Within r²SCAN+rVV10, K4S3Cl2 (Cmc21) is found to have a cell volume per atom of 28 Å³ per atom.
SrBrCl (P4/nmm) was studied in DFT-HSE06, where its theoretical smallest direct gap equals 5.69 eV.
Li2HPO4 (Pmn21) was studied in DFT-PBEsol, where its density equals 2.31 g/cm3.
orthorhombic KB$_5$C (Pnma, #62) was studied in the Wannier-Mott model (on r²SCAN's masses and permittivity) (remark: by the Wannier-Mott model), where its theoretical E$_b$ of the optical-gap exciton equals 0.07 eV.
Within DFT-r2SCAN, DyPdGa (Pnma) is found to have a formation energy per atom of -1.0 eV atom⁻¹.
rhombohedral K$_2$LiAlF$_6$ was studied in r²SCAN+rVV10, where its minimum optical phonon frequency at q = 0 equals 75 cm⁻¹ and its frequency of the highest optical mode at the Γ point (LO–TO splitting included) equals 701 cm⁻¹.
Within r²SCAN+U, rhombohedral SrNiF$_6$ (R-3, #148) (along: 1 0 0) is found to have an ideal strength in tension of 3.6 GPa and a tensile strain at maximum stress of 10 %.
Within r²SCAN+rVV10, orthorhombic Mo$_3$Te$_2$S$_4$ (Cmcm, #63) is found to have a theoretical smallest direct gap of 1.17 eV.
orthorhombic Ti$_2$NbB$_4$ (Immm, #71) was studied in DFT-r2SCAN, where its cell volume per atom equals 10 Å³ per atom.
Within HSE06 with spin-orbit coupling, Na3OCl (Pm-3m) is found to have a valley splitting at the valence band maximum (HSE06) of 0.000 meV and a difference between the minimum direct gap and the fundamental gap (HSE06+SOC) of 0.00 eV.
rock-salt sodium bromide was studied in a fit to the RPA's screening (on r²SCAN's bands), where its screening wavenumber equals 1.16 Å⁻¹.
In2Ge2O7 (Fd-3m) was studied in a calculation of effective masses (r²SCAN on HSE06's structure, without spin-orbit coupling), where its absolute VBM offset between spin channels equals 0.00 eV.
Within DFT-r2SCAN, half-Heusler TiIrAs is found to have a low-frequency dielectric constant of 24.
orthorhombic Ta$_2$Be$_2$Si (Cmcm, #63) was studied in r²SCAN+rVV10, for the best-conducting or the mean polarisation, where its lowest plasmon resonance energy (max-conductivity or avg. polarization) equals 21.15 eV.
Within DFT-r2SCAN, tetragonal LuThP$_2$ (P4/mmm, #123) is found to have a r2SCAN electron-phonon resistivity at 300 K in the lowest-resistivity direction of 13.76 μΩ cm, a r2SCAN electrical resistivity anisotropy ratio (max/min) of 1.06, a ρ$_{ph}$(77 K) from Ziman's formula with r2SCAN of 2.10 μΩ cm, a temperature coefficient of the phonon-limited resistivity at 300 K in r2SCAN of 0.37 % per K, a Drude scattering time τ at 300 K of 15.6 fs and an intraband plasma energy at the r2SCAN level of 4.72 eV.
Within linear response in PBEsol, CaPtSi3 (I4mm) is found to have a λ of 0.46.
hexagonal cuprous chromite (CuCrO$_2$) (P6$_3$/mmc, #194) was studied in r²SCAN+U, where its conduction-band density of states effective mass equals 1.50 m0, its smallest splitting between the lowest and next conduction bands near the conduction band minimum equals 0.06 eV, its electron effective mass in the lightest direction equals 0.83 m0, its heaviest principal electron mass equals 0.99 m0, its vertical energy gap from the conduction band edge to the next band up equals 0.38 eV and its hole DOS mass equals 18.68 m0.
NaAgRe2O8 (I-4) was studied in r²SCAN+rVV10, where its density equals 6.52 g/cm3, its ΔE vs. competing phases equals 1 meV per atom and its E$_{coh}$ per atom equals 5.30 eV atom⁻¹.
Within DFT-HSE06, tetragonal K$_2$NaPO$_4$ (I-42m, #121) is found to have a theoretical smallest direct gap of 5.84 eV.
Heusler ScNi2Sn (Fm-3m) was studied in DFT-r2SCAN, where its theoretical energy gap equals 0.0 eV.
orthorhombic BaAu (Pnma, #62) was studied in DFT-PBEsol, where its ρ$_{ph}$(300 K) along the most conductive axis equals 34.08 μΩ cm, its maximum-to-minimum directional resistivity ratio equals 1.58, its phonon contribution to the electrical resistivity at 77 K (Ziman formula) equals 10.37 μΩ cm, its phonon-limited (1/ρ)(dρ/dT) at T = 300 K equals 0.34 % per K, its Drude scattering time τ at 300 K equals 13.0 fs and its PBEsol plasma energy equals 2.89 eV.
BaGaH (R-3m) was studied in DFT-r2SCAN, where its net magnetization equals 0.0 μ_B/atom.
orthorhombic AcBN$_2$ (Cmc2$_1$, #36) was studied in DFT-r2SCAN, where its density equals 7.62 g/cm3, its ΔE vs. competing phases equals 43 meV per atom and its E$_{coh}$ per atom equals 6.28 eV atom⁻¹.
Li6Cu4P5 (I-4) was studied in DFT-PBEsol, where its cell volume per atom equals 14 Å³ per atom.
tetragonal GdCo$_4$B$_4$ (P4$_2$/nmc, #137) was studied in DFT-r2SCAN, where its density equals 8.29 g/cm3, its ΔE vs. competing phases equals 21 meV per atom, its E$_{coh}$ per atom equals 5.69 eV atom⁻¹ and its D(E$_F$) equals 0.29 per eV per atom.
Within DFT-r2SCAN, tetragonal TaHgPbSb (P4/nmm, #129) is found to have a formation energy per atom of 0.0 eV atom⁻¹.
cubic NaBeH$_3$ (Pm-3m, #221) was studied in DFT-r2SCAN, where its formation energy per atom equals -0.1 eV atom⁻¹.
Within r²SCAN+D4, rhombohedral GeSbTe$_3$ (R-3, #148) is found to have a minimum energy spacing between the highest and second-highest valence bands near the band edge of 0.88 eV, a hole effective mass in the lightest direction of 0.44 m0, an effective hole mass m$_h$* along the direction of largest mass of 0.51 m0, an energy separation between the highest and second-highest valence bands at the VBM k-point of 1.10 eV and an electron Fermi surface complexity factor of 1.0.
Within r²SCAN, of the electrons alone, at long wavelengths, rhombohedral strontium stannate (SrSnO$_3$) (R-3c, #167) is found to have a refraction index of 1.991 and a birefringence Δn of 0.024.
tetragonal ZrTi$_4$Tc$_3$ (P4/mmm, #123) was studied in DFT-r2SCAN, where its cell volume per atom equals 16 Å³ per atom.
marcasite-type osmium ditelluride was studied in Boltzmann equation in r²SCAN, where its direction-averaged lattice contribution to the thermal conductivity at 300 K from Boltzmann transport theory at the r2SCAN level equals 30.00 W/mK and its r2SCAN κ$_{ph}$ at 300 K for a crystallite size of 50 nm equals 10.9 W/mK.
Within an independent-particle absorption spectrum (r²SCAN+rVV10, shifted to HSE06's gap), beta-NaFeO2-type zinc germanium nitride is found to have a high-frequency dielectric constant ε$_∞$ in the independent-particle approximation of 5.01, a long-wavelength birefringence in the independent-particle approximation of 0.020, a static refractive index in the independent-particle approximation of 2.24, an Abbe coefficient of 24.2, a difference in optical absorption threshold between polarizations of 0.09 eV and a theoretical offset of the absorption edge above E$_g$ of 0.06 eV. When ZnGeN2 (Pna21) is measured, the refractive index is 2.34 (film, at 632.8 nm, in the basal plane, TM guided mode, assumed to be n_y).